DFT results

Within DD-RSH-CAM, Co(B) in Al7BN8 [Cm, monoclinic] (chemically ordered alloy) (remark: this method missed its lab check on levels) is found to have an emission width at 300 K (electron capture at charge 0) of 0.65 eV.
Within DD-RSH-CAM, Fe(Ga) in gallium aluminum phosphide Ga3AlP4 [P-43m, cubic] (chemically ordered alloy) (remark: this method missed its lab check on levels) is found to have an emission width at 300 K (electron capture at charge 0) of 0.21 eV.
Mn(Al) in gallium aluminum phosphide GaAl3P4 [P-43m, cubic] (chemically ordered alloy) was studied in HSE06 (remark: this method missed its lab check on levels), where its emission width at 300 K (electron capture at charge 0) equals 0.28 eV.
Li(i) in hafnium zirconium oxide HfZrO4 [Cmmm, orthorhombic] was studied in DD-RSH-CAM (remark: the carriers may be the host's own; a lower state may be missing; this method missed its lab check on levels), where its emission width at 300 K (hole capture at charge 0) equals 0.72 eV.
Within DD-RSH-CAM, C(Ga) in gallium aluminum antimonide GaAlSb2 [P-4m2, tetragonal] (chemically ordered alloy) (remark: this method missed its lab check on levels) is found to have an emission width at 300 K (hole capture at charge 0) of 0.19 eV.
Within DD-RSH-CAM, Na on In's site in InAlP2 [P-4m2] is found to have an emission width at 300 K (electron capture at charge -1) of 0.26 eV.
Within HSE06, Ti on In's site in InAl3P4 [P-43m] (an ordered alloy) (remark: this method missed its lab check on levels) is found to have an emission width at 300 K (electron capture at charge +1) of 0.27 eV.
Pd(Ge) in cristobalite-like GeSe2 [I-42d, tetragonal] was studied in DD-RSH-CAM, where its emission width at 300 K (hole capture at charge -2) equals 0.33 eV.